DFT results

crystal  system  functional  remark  result
substitutional Ta on the W site in freestanding 2H-WTe₂ monolayer  -  hybrid DFT (HSE06)  such values missed their lab check  trap level E_t − E_v (0/-) 0.44 eV; trap depth E_c − E_t (0/-) 1.08 eV; vacuum-aligned ε(0/-1) -4.55 eV
slab of Si(111) in which every first-layer atom is bonded to one CH₃  etch step (*Si)3Si(CH3) + HF(g) → (*Si)3SiF + CH4(g) (HF replacing CH3), 1.15 nm² cell  RPBE//r2SCAN+rVV10  r2SCAN+rVV10 missed its lab check on barriers  E_a (from the adsorbed state) 2.35 eV; E_TS (relative to separated reactants) 2.33 eV; reverse barrier from the adsorbed products 3.92 eV
Ta impurity at the hcp-Ru Σ13(314̄0)[0001] STGB  one solute atom per 0.83 nm²  DFT (PBEsol)  the same calculation in r2SCAN missed its lab check  segregation energy at the most stable site, relative to a substitutional site in bulk Ru (negative = favorable segregation) -1.01 eV
amorphous gallium-zinc oxide (2:1 Ga:Zn)  metal with a share of the trapped electrons at interstitial H (charge -1; with two electrons trapped on metals)  LAK on r2SCAN geometries  such values missed their lab check; a learned potential made the glass; most sites include a lasting rearrangement of the glass; most sites are probably less stable than at charge +1  average magnitude of C_Q(⁷¹Ga) over 7 such Ga sites 28.4 MHz; ⁷¹Ga nuclear quadrupole coupling constant C_Q (smallest absolute value, 7 sites with Ga in that position) 22.6 MHz; greatest absolute value of e²qQ/h (C_Q) for ⁷¹Ga among 7 such sites occupied by gallium 35.1 MHz; 1σ spread of the ⁷¹Ga NQCC (C_Q, absolute value) across 7 Ga-occupied sites 4.2 MHz
oxidation of the Si-Si bond in the SiGe cluster model Si(GeH₃)(SiH₃)(OH)-SiH₃ by aqueous H₂O₂  3 further explicit waters, etchant at 1 mol/L, multistep oxidation  ωB97M-V/SMD//B3LYP-D4  this method missed its lab check  activation free energy at 25 °C (largest rise from the reactants or any earlier minimum) 105.9 kJ/mol; log10 of the reaction rate per bond in 1/s from the Eyring equation at 25 °C with 1 M etchant -5.8; log10 of the bimolecular Eyring rate constant per bond (L mol⁻¹ s⁻¹, 25 °C, dilute limit) -5.8
clean anatase TiO₂(101) surface  reaction Hf(NMe2)3* → Hf(NMe2)2* + NMe2* (further dissociation; following Hf(NMe2)4 → Hf(NMe2)3* + NMe2*; the grafted Hf is bonded to three O of the surface), 1.16 nm² cell  rev-vdW-DF2//r2SCAN+rVV10  not checked against measurements  reaction energy (ΔE_rxn) 1.27 eV
monoclinic (P21/c) Hf0.5Zr0.5O2 with Ga on 12.5% of the cation sites and compensating vacancies on 3.12% of the O sites  clamped to the polar phase's (001) plane at -2% biaxial strain, in its own lowest orientation, one quasi-random Hf14Zr14Ga4O62 cell  DFT (r2SCAN)  not checked against measurements  smallest of the three pseudocubic lattice parameters 4.926 Å; intermediate edge length of the pseudocubic cell 5.166 Å; longest pseudocubic axis 5.361 Å
NH₂/NH-terminated amorphous Si₃N₄ (4.3 NH₂/nm², 4.3 NH/nm²)  MoO2Cl2 adsorbed on a full inhibitor layer of 1,2-ethanedithiol (bound by ethanedithiol + NH2* → C2H5S2* + NH3; 3.4 per nm²), less one molecule per cell,, 1.16 nm² cell  r2SCAN+rVV10  one patch of a glass that a learned potential made; the reference layer relaxed to a lower form; the slab has a lower form  closest O···H contact, O of the molecule to H of the surface 2.27 Å; closest Cl···H contact, Cl of the molecule to H of the surface 2.21 Å; minimum Mo(molecule)–S(inhibitor) distance 2.77 Å; precursor Mo height above the top non-hydrogen atom of the undisturbed layer -0.9 Å; net molecular charge in the adsorbed state (Bader partitioning) -0.20 e